Calculated properties

| Crystal | Space group | Case | Functional | Result |
|---|---|---|---|---|
| hexagonal HfWN2 | P-6 | +2.4% biaxial strain parallel to (0001), zero out-of-plane strain | SevenNet-l3i5 (machine-learned potential) | E_strain 21.99 meV atom⁻¹; average in-plane stress (tensile positive) 11.72 GPa |
| rhombohedral ordered In0.5Ga0.5P0.5As0.5 | R3m | (0001) in-plane biaxial strain of -2% | PBE | E_strain 8.907 meV atom⁻¹; average in-plane stress (tensile positive) -2.875 GPa |
| monoclinic Pb2SnTiO6 | P21/c | +3% biaxial strain parallel to (001), zero out-of-plane strain | PET-OMAD-S (machine-learned potential) | E_strain 25.16 meV atom⁻¹; average in-plane stress (tensile positive) 9.786 GPa |
| tetragonal Fe5CoPtNi | P4/mmm | [010] axis strained uniaxially by -0.8% | MACE-MPA-0 (machine-learned potential) | E_strain 0.215 meV atom⁻¹; σ (uniaxial, tension positive) -0.690 GPa |
| h-BN | - | [11-20] axis strained uniaxially by +1% | GFN1-xTB (tight binding) | E_strain 2.176 meV atom⁻¹; σ (uniaxial, tension positive) 7.567 GPa |
| trigonal ordered Hg0.5Zn0.5Se | P3m1 | (0001) in-plane biaxial strain of +2% | Stillinger-Weber (force field) | E_strain 6.984 meV atom⁻¹; average in-plane stress (tensile positive) 2.169 GPa |
| tetragonal Cs3TaO8 | I-42m | (110) in-plane biaxial strain of +3% | r2SCAN | E_strain 3.187 meV atom⁻¹; average in-plane stress (tensile positive) 1.052 GPa |
| trigonal ordered Si0.5Ge0.5 | P3m1 | [0001] axis strained uniaxially by -2% | PET-OMAD-S (machine-learned potential) | E_strain 3.573 meV atom⁻¹; σ (uniaxial, tension positive) -2.716 GPa |
| monoclinic MgSiO3 | C2/m | (100) in-plane biaxial strain of +1.5% | rigid-ion Morse (force field) | E_strain 4.125 meV atom⁻¹; average in-plane stress (tensile positive) 4.291 GPa |
| Sc2BiSbSe4Te2 | - | sheet, -2% biaxial strain in its plane | PET-OMat-S (machine-learned potential) | E_strain 6.820 meV atom⁻¹; average in-plane stress σ2D (+ tensile, − compressive) -1.966 N/m |
| beta-Si3N4 | - | (0001) in-plane biaxial strain of +0.8% | GFN1-xTB (tight binding) | E_strain 1.861 meV atom⁻¹; average in-plane stress (tensile positive) 3.252 GPa |
| orthorhombic Zr2TiSiO8 | Cmmm | [100] axis strained uniaxially by -2% | PBE | E_strain 4.874 meV atom⁻¹; σ (uniaxial, tension positive) -7.036 GPa |